Compound & Space group & Case & Theory & Result \\
\hline
rhombohedral MgLu₂GeO₆ & R3, rhombohedral & (0001) in-plane biaxial strain of +2.4% & GGA-PBEsol & lowest q = 0 optical phonon frequency ν_opt (minus sign if imaginary) 115.7 1/cm; direction-averaged optical dielectric constant 4.253; direction-averaged n(0) 2.062; optical anisotropy Δn (n_e − n_o) -0.059 \\
orthorhombic CaNiCu & Imma, orthorhombic & - & GGA-PBEsol & density of electronic states g(E) within roughly 0.2 eV on either side of the Fermi level 0.348 states/eV per atom; arithmetic mean of the Voigt and Reuss shear moduli 40.06 GPa; E_VRH 104.7 GPa; Drude ħω_p (rms average over x, y and z) 3.538 eV; (ρλ)_avg over directions 19.26 10⁻¹⁶ Ω m²; ν_H 0.307 \\
Hf2TiTe3H6 & Cm & - & HISS+SOC & mixing energy relative to HfTeH₂ and TiTeH₂ in the R3m structure 9.256 meV/atom \\
tetragonal Sr₂Cr₂OS₂F₂ & I4/mmm, tetragonal & P = 12 GPa & HSE & maximum local spin moment 3.192 Bohr magnetons \\